Within r2SCAN, Fe2As (Pnma) is found to have a ρ of 7.52 g/cm³, an E_coh of 4.09 eV atom⁻¹ and a DOS at the Fermi level of 0.433 per eV per atom.
LiCoSbO4 (Imma) was studied in r2SCAN+U, where its ρ equals 5.38 g/cm³ and its formation energy with respect to competing phases equals 44 meV atom⁻¹.
NaV3(SO4)2(OH)6 (R-3m) was studied in r2SCAN+U, where its ρ equals 3.03 g/cm³ and its formation energy with respect to competing phases equals -22 meV atom⁻¹.
Within PBE, TlAgI2 (I4/mcm) is found to have a ρ of 6.60 g/cm³, a formation energy with respect to competing phases of 32 meV atom⁻¹ and an E_coh of 2.24 eV atom⁻¹.
Within r2SCAN+rVV10, LuAgCdTe3 (R3m) is found to have a ρ of 6.78 g/cm³, a formation energy with respect to competing phases of 43 meV atom⁻¹ and an E_coh of 3.56 eV atom⁻¹.
Within r2SCAN, CsAuS (Cmcm) is found to have a ρ of 5.90 g/cm³, a formation energy with respect to competing phases of -30 meV atom⁻¹ and an E_coh of 3.27 eV atom⁻¹.
Ba2EuAsO6 (Fm-3m) was studied in r2SCAN, where its ρ equals 7.01 g/cm³, its formation energy with respect to competing phases equals 68 meV atom⁻¹ and its E_coh equals 5.26 eV atom⁻¹.
Within r2SCAN, GdNiGe3 (Cmmm) is found to have a ρ of 7.97 g/cm³, a formation energy with respect to competing phases of -6 meV atom⁻¹, an E_coh of 4.66 eV atom⁻¹ and a DOS at the Fermi level of 0.24 per eV per atom.
Within r2SCAN, Hf2Ni3Be14 (R-3m) is found to have a ρ of 5.91 g/cm³, a formation energy with respect to competing phases of 2 meV atom⁻¹, an E_coh of 4.53 eV atom⁻¹ and a DOS at the Fermi level of 0.34 per eV per atom.
Tl2InGaTe4 (I-42m) was studied in r2SCAN, where its ρ equals 6.94 g/cm³, its formation energy with respect to competing phases equals 2 meV atom⁻¹ and its E_coh equals 2.78 eV atom⁻¹.
YOCl (Pmmn) was studied in r2SCAN+D4, where its ρ equals 3.54 g/cm³.
Within PBE, NdRu2Zn2B (P4/mmm) is found to have a ρ of 8.33 g/cm³, a formation energy with respect to competing phases of -16 meV atom⁻¹ and a DOS at the Fermi level of 0.53 per eV per atom.
Within r2SCAN, La2Rh2PbSn3 (Amm2) is found to have a ρ of 8.55 g/cm³, a formation energy with respect to competing phases of 62 meV atom⁻¹, an E_coh of 4.66 eV atom⁻¹ and a DOS at the Fermi level of 0.45 per eV per atom.
ZnCrO3 (P-1) was studied in r2SCAN+rVV10, where its ρ equals 5.58 g/cm³ and its E_coh equals 4.76 eV atom⁻¹.
Ta2MoN3 (P63/mmc) was studied in PBE, where its ρ equals 12.97 g/cm³, its formation energy with respect to competing phases equals 29 meV atom⁻¹, its E_coh equals 7.28 eV atom⁻¹ and its DOS at the Fermi level equals 0.20 per eV per atom.
Within r2SCAN+U, Tl7Ni2F11 (I4/mmm) is found to have a ρ of 7.93 g/cm³ and a formation energy with respect to competing phases of 23 meV atom⁻¹.